Simulation summary

formula; symmetry; theory; shear modulus G [GPa]; modulus of elasticity in tension [GPa]; experimental value
LaCuSb2; P4/nmm; r²SCAN+rVV10; 29; 78; -
B20 NiSi; -; DFT-r2SCAN; 45; 125; NiSi (Pnma): Young's modulus = 132 GPa (average for polycrystalline thin film)